Task: estimate the HSE06 result for LaAgOSe [P4/nmm].
Answer: calculated minimum direct energy gap 2.18 eV and calculated band-gap energy (incl. SOC) 2.06 eV

Task: estimate the r2SCAN result for MgTi11B24 (magnesium titanium boride) [R-3m].
Answer: mass per unit volume 4.36 g/cc, energy relative to competing phases 13 meV atom⁻¹, E_coh per atom 6.63 eV/atom and total DOS at the Fermi energy 0.14 per eV per atom

Task: estimate the a hydrogen-like model (on r²SCAN+rVV10's band mass) result for Li on Zn's site in CdZnTe2 [I-42d] (remark: a hydrogen-like estimate).
Answer: acceptor ionization energy ΔE_A from the valence band edge 0.05 eV and ionisation energy of the defect's deepest level with respect to the closer band edge 0.05 eV

Q: What does r2SCAN give for Cs2PbO3 (cesium lead oxide) [Cmcm]?
A: The formation energy per atom is -1.35 eV/atom.

Q: What does r2SCAN give for V6O13 (hexavanadium tridecaoxide) [Fmmm] (remark: the magnetic order is undecided)?
A: The net magnetization is 0.00 μB per atom.

Q: What does r2SCAN give for V5B6 [Cmmm]?
A: The surface energy of the most stable facet and termination in the B-rich limit is 3.21 J/m² and the B-rich-limit work function ϕ of the energetically favoured termination of the easiest-to-form face is 4.67 eV.

Task: estimate the r2SCAN result for Zr5Ge4 [Pnma].
Answer: mass per unit volume 7.11 g/cc, energy relative to competing phases -35 meV atom⁻¹, E_coh per atom 5.81 eV/atom and total DOS at the Fermi energy 0.40 per eV per atom

Task: estimate the r2SCAN result for a neutral vacant Mg site (Va(Mg)) in MgZn2Te3 (magnesium zinc telluride) [Cc] (under magnesium-rich conditions).
Answer: formation energy E_f 3.91 eV